Task: estimate the PET-OMat-S (machine-learned potential) result for a neutral Sb-on-In antisite (next to 1 P and 3 Sb) in In4P2AsSb (space group R3m) (32-atom cell, from the pure elements).
Answer: E_f 1.0 eV

Q: What does DFT (r2SCAN) give for a neutral Au vacancy (site 4 of 4) in Au₃Ag (space group R-3m) (32-atom simulation cell) (remark: doubtful)?
A: The density of electronic states g(E) within roughly 0.4 eV on either side of the Fermi level is 0.323 states/eV per atom.

Q: What does DFT (PBE) give for In₃Al₂As₄Sb (space group R3m)?
A: The lowest Γ-point phonon frequency excluding acoustic modes (imaginary reported as negative) is 28.38 cm-1.

Q: What does DFT (PBE) give for the (0001) surface of rh-In₂O₃ (7.3 Å thin film)?
A: The electron affinity is 5.3 eV.
Measurements on In2O3 (Ia-3) find an electron affinity of 4.5 eV.

Task: estimate the SCAN result for a freestanding sheet of HfZrS₄.
Answer: electron affinity 5.2 eV

Task: estimate the DFT (PBEsol) result for Cs₃RbO₄ (space group C2).
Answer: mean high-frequency relative permittivity 3.172 and n∞ (orientational average) 1.781

Q: What does RPBE+D3 give for the (100) surface of NaAlSi (space group P4/nmm) (6.1 Å thin film)?
A: The calculated electronic band gap is 0.0 eV.
In experiments on bulk NaAlSi (P4/nmm), the band gap is 0 eV (a metal, no gap).

Q: What does vdW-DF-cx give for WMoTe₄ (space group Cm) (remark: doubtful)?
A: The average electron effective mass is 0.52 m0.

Q: What does DFT (r2SCAN) give for a vanadium substitutional on Ti (site 1 of 2) in HfWTi₂O₈ (space group Pmm2) (1-in-4 replacement) (remark: doubtful: it includes the strain energy of another functional's geometry)?
A: The substitution energy is 1.8 eV.

Task: estimate the DFT (LDA) result for the (11-20) surface of InF₃ (space group R-3c) (13.5 Å thin film) (remark: doubtful: it includes the strain energy of another functional's geometry).
Answer: γ_surf 0.9 J/m2

Q: What does DFT (LDA) give for the (11-20) surface of SnGeSeTe (space group R3m) (4.2 Å film)?
A: The electron affinity is 4.1 eV.

Task: estimate the EAM (force field) result for MgAu2Al (space group P63/mmc).
Answer: single-crystal elastic constant C11 101.8 GPa, single-crystal elastic constant C12 113.3 GPa, single-crystal elastic constant C13 66.64 GPa, single-crystal elastic constant C33 150.7 GPa and single-crystal elastic constant C44 18.56 GPa

Q: What does rSCAN give for a freestanding sheet of Mo₃Se₂STe₃ (remark: doubtful)?
A: The electron affinity is 3.6 eV.

Task: estimate the DFT (PBEsol) result for the (111) surface of Li3As (space group Pm-3m) (9.1 Å film).
Answer: γ_surf 0.5 J/m2

Task: estimate the PET-OMAD-S (machine-learned potential) result for SnSi2Ge3 (space group P3m1).
Answer: modulus of rigidity (Hill average) 35.61 GPa, Hill Young's modulus EH 90.20 GPa, single-crystal elastic constant C11 117.0 GPa, single-crystal elastic constant C12 39.47 GPa, single-crystal elastic constant C13 34.69 GPa and single-crystal elastic constant C33 127.9 GPa

Q: What does DFT (r2SCAN) give for Ga₂Al₄P₂SbAs₃ (space group P1) (remark: doubtful)?
A: The average electron effective mass is 0.34 m0.

Q: What does DFT (PBE) give for the (110) surface of CsRbFCl (space group P4mm) (6.3 Å thin film)?
A: The ionisation energy is 5.8 eV.

Q: What does DFT (PBE) give for the (010) surface of löllingite (FeAs₂) (18.0 Å thin film) (remark: doubtful)?
A: The calculated electronic band gap is 0.0 eV.
In the lab, bulk FeAs2 (marcasite/loellingite type, Pnnm) shows a band gap of 0.22 eV (thermal gap, from slope Eg/2kT, intrinsic above 170 K, resistivity vs temperature).

Q: What does rev-vdW-DF2 give for a sheet of Mo2S3Te (space group Cm) (1 layer)?
A: The directional harmonic mean hole mass ⟨1/mh*⟩⁻¹ is 2.947 m0.

Task: estimate the GLLB-SC result for Zn₃CdSe₂STe (space group Pmm2).
Answer: average electron effective mass 0.12 m0

Task: estimate the DFT (PBE) result for NiCuAl (space group P3m1).
Answer: Debye characteristic temperature from elastic data 403.3 K

Q: What does DFT (PBEsol) give for the (001) surface of beta-TaNO (space group P21/c) (5.2 Å film)?
A: The ionisation energy is 6.5 eV.

Task: estimate the DFT (PBEsol) result for the (001) surface of SnOS (space group P213) (5.7 Å film).
Answer: electron affinity 5.5 eV

Task: estimate the DFT (PBE) result for GaSi₅N₈ (space group Pm) (dopants on nearby sites).
Answer: lattice parameter a 7.757 Å, unit cell dimension b 5.913 Å, c 7.817 Å and minimum distance between the two gallium atoms 2.957 Å